Formula; Case; Method; Remark; Result
amorphous phase of In-Ga-Zn-O with 1:3:6 cation stoichiometry; "O atom (bonded to 2 Ga and 1 Zn; 3.81 Å from the defect) at an O vacancy (charge +2; the missing O was bonded to 4 Zn; nearest metals Zn at 2.4 Å, Zn at 2.8 Å, Zn at 3.0 Å, Zn at 3.1 Å and Ga at 3.6 Å)"; DFT-r2SCAN; "not checked against measurements; a learned potential made the glass; includes a lasting rearrangement of the glass; without the cell's charged background, about 0.2 eV higher per unit of positive charge; with the core hole its sign may differ"; "O 1s binding energy shift in the initial-state approximation, relative to the O mean in the pristine film 0.44 eV; O 1s binding energy shift without final-state effects, relative to the same atom in the absence of the defect 0.02 eV"
a-In-Ga-O (cation ratio In:Ga = 1:5); "O atom (bonded to 2 In and 2 Ga; 3.28 Å from the defect) at an O vacancy (charge 0; the missing O was bonded to 3 Ga; nearest metals Ga at 1.4 Å, Ga at 1.8 Å, Ga at 2.2 Å, Ga at 3.4 Å and Ga at 3.4 Å)"; DFT-r2SCAN; "not checked against measurements; a learned potential made the glass; with the core hole its sign may differ"; "O 1s binding energy shift in the initial-state approximation, relative to the O mean in the pristine film -0.17 eV; O 1s binding energy shift without final-state effects, relative to the same atom in the absence of the defect -0.08 eV"
a-In-Zn-O (cation ratio In:Zn = 2:1); "O atom (bonded to 3 In; 2.70 Å from the defect) at an O vacancy (charge +2; the missing O was bonded to 3 In; nearest metals In at 2.4 Å, In at 2.5 Å, Zn at 2.8 Å, In at 3.2 Å and In at 3.4 Å)"; DFT-r2SCAN; "not checked against measurements; a learned potential made the glass; without the cell's charged background, about 0.2 eV higher per unit of positive charge; with the core hole its sign may differ"; "O 1s binding energy shift in the initial-state approximation, relative to the O mean in the pristine film 0.06 eV; O 1s binding energy shift without final-state effects, relative to the same atom in the absence of the defect 0.29 eV"
amorphous phase of In-Ga-Zn-O with 1:2:1 cation stoichiometry; O atom (neighbours Ga at 1.82 Å (which has 4 O), Ga at 1.85 Å (4 O), Zn at 1.97 Å (4 O)), non-defective cell, melt-quench realization 5; DFT-r2SCAN; "not checked against measurements; a learned potential made the glass"; O 1s binding energy shift in the initial-state approximation, relative to the O mean in the pristine film -0.17 eV